First-principles data

Cd5STe4 (space group R3m) was studied in HSE06, where its calculated direct band gap equals 1.13 eV.

Within r2SCAN, from the Fermi surface, PtSi2 (space group P4/mmm) is found to have a mean free-carrier plasma frequency ω_pl of 5.74 eV.

4Ha-Se2Ta was studied in r²SCAN, where its lowest plasma energy ħω_p over all polarisations equals 0.48 eV, its E_p,mid/E_p,max of the three principal plasma energies equals 1, its flat-surface solar absorptance equals 69 %, its visible light transmission (VLT) at 10 nm film thickness equals 65 %, its −Re(ε)/Im(ε) at a wavelength of 633 nm equals 0.00 and its reflectance at 633 nm equals 24 %.

Within HSE06, O10Sr4Zr3 (space group Pbca) is found to have a calculated direct band gap of 5.36 eV.

C3Cl2Li6 (space group P2_1/c) (temperature: 300) was studied in r²SCAN, where its lattice thermal conductivity along the most conductive direction at room temperature (BTE, r2SCAN) equals 2.42 W/(m K), its isotopically pure average lattice thermal conductivity at room temperature (r2SCAN, BTE) equals 2.24 W/(m K), its relative weight of four-phonon processes in the scattering of heat-conducting phonons at room temperature (r2SCAN Boltzmann transport) equals 13.4 %, its MFP below which phonons contribute 50% of κ_lat at room temperature (r²SCAN, BTE) equals 13.6 nm, its aa component of the lattice thermal conductivity tensor at room temperature (BTE with r2SCAN force constants) equals 2.18 W/(m K) and its b-axis lattice thermal conductivity at room temperature from the Boltzmann transport equation with r2SCAN equals 2.42 W/(m K).

Within r²SCAN, GaSb4Sn3 (space group Pm-3m) is found to have a magnetization M of 0.00 μB/atom.

Within r²SCAN, Cu2In3Sn (space group Fmm2) is found to have a bulk elastic modulus of 74 GPa.

Within r²SCAN, Ga2NiSc (space group Cmcm) is found to have an elastic shear modulus of 69 GPa and a Young's modulus of 174 GPa.

Within r²SCAN, the (110) surface of marcasite FeS2 (space group Pnnm) (no spin) (remark: may be polar) is found to have a surface formation energy of 1.46 J/m2.

Within rev-vdW-DF2, AgF5MoO (space group P-1) is found to have a magnetization M of 0.00 μB/atom.

Within HSE06, Ba3Ir2O9 (space group P6_3/mmc) is found to have an ω_max(Γ) in HSE06 without LO-TO splitting of 810 cm-1.

Within r2SCANh, PPtSb (space group P2_13) is found to have a magnetization M of 0.00 μB/atom.

Within r2SCAN+rVV10, (NO)(BF4) (space group P212121) is found to have a heat of formation of -2.07 eV atom⁻¹.

Al3As4CuSeSi (space group P1) was studied in r²SCAN, where its heat of formation equals -0.48 eV atom⁻¹.

Be4N2O3Si (space group I-4m2) was studied in HSE06, where its atomic volume equals 7.4 Å³/atom.

Within r²SCAN, BiTe2Tl (space group P6_3/mmc) is found to have an ion-clamped dielectric constant of 20.83.

Si16BC14N (space group Pmm2) was studied in r2SCANh, where its heat of formation equals -0.32 eV atom⁻¹.

Within HSE06, As10Be10MgMn4 (space group C2/m) is found to have a calculated electronic band gap of 0.81 eV.

Cu3Nb (space group P4/nmm) was studied in r²SCAN, where its heat of formation equals 0.04 eV atom⁻¹.

Ga4HfMg3Ni8 (space group P-6m2) was studied in r²SCAN, where its atomic volume equals 13.9 Å³/atom.

Experimentally, La3S4 (I-43d) has a density of 5.44 g/cm³ (x-ray) and a cohesive energy of 971.2 kcal/mol. Within r²SCAN, La3S4 (space group Cmmm) is found to have a mass density of 4.41 g/cm^3, a decomposition energy ΔE_d (compound minus competing phases) of 97 meV/atom, an E_coh per atom of 5.76 eV atom⁻¹ and a Fermi-level density of states of 0.32 per eV per atom.

Within r²SCAN, N2TiW (space group P4/mmm) is found to have a heat of formation of -0.87 eV atom⁻¹.

Within r²SCAN, Be6Cu5Li2 (space group R-3m) is found to have a mass density of 4.88 g/cm^3, a decomposition energy ΔE_d (compound minus competing phases) of 57 meV/atom, an E_coh per atom of 3.55 eV atom⁻¹ and a Fermi-level density of states of 0.25 per eV per atom.

alpha-O2Te was studied in the Bethe-Salpeter equation (on r2SCAN's bands), where its BSE binding energy of the lowest singlet exciton equals 0.500 eV, its energy of the first bright exciton relative to the lowest singlet exciton equals 134 meV, its E(first non-dark singlet) − E(S_1) equals 134 meV, its total oscillator strength per unit volume of the lowest-energy bright exciton equals 0.52 per nm³, its oscillator strength of the first bright exciton along its strongest polarization direction equals 0.8 per nm³ and its ΔE_ST equals 251.0 meV.